DFT results

Within harmonic transition-state theory on optB88-vdW//rev-vdW-DF2, the reaction NH* + O* → OH* + N* on Al-terminated Al3Ta(110) (remark: the same calculation in rev-vdW-DF2 missed its lab check on barriers) is found to have a base-10 logarithm of the per-site forward rate constant in s⁻¹ at 200 °C and unit coverages of 1.3, a base-10 logarithm of the per-site forward rate constant in s⁻¹ at 300 °C and unit coverages of 3.3, a base-10 logarithm of the per-site forward rate constant in s⁻¹ at 400 °C and unit coverages of 4.7 and a log10 of the reverse rate coefficient in s⁻¹ per surface site at 300 °C, for unit coverages of the reacting species of 12.0. Within r2SCAN, an O atom (bonded to 4 Zn; to 1 In and 3 Zn without the defect; 3.52 Å from the defect) at an O vacancy (charge +2; the missing O was bonded to 2 In and 2 Zn; nearest metals In at 2.1 Å, Zn at 2.6 Å, Zn at 2.6 Å, In at 2.7 Å and Zn at 3.2 Å) in amorphous In-Zn oxide (In:Zn = 1:3) (remark: such values missed their lab check; a learned potential made the glass; includes a lasting rearrangement of the glass) is found to have a ¹⁷O quadrupolar coupling constant C_Q of -2.49 MHz and an electric-field-gradient (EFG) asymmetry η of 0.28.